compound & symmetry & case & functional & CTE anisotropy Δα (max − min over a, b and c) between 300 K and 1200 K, from MD using a universal MLIP [ppm/K] \\
\hline
ThTcCo & Imma, no. 74 & temperature: 1200 & PET-OMat & 14.8 \\